{"compound": "PdCoP (100) surface", "space_group": "No. 129", "system": "thickness t = 8.9 Å", "method": "DFT (LDA)", "work function φ [eV]": 5.18}
{"compound": "ScGe2 (100) surface", "space_group": "No. 63", "system": "thickness t = 5.8 Å", "method": "BEEF-vdW", "work function φ [eV]": 4.16}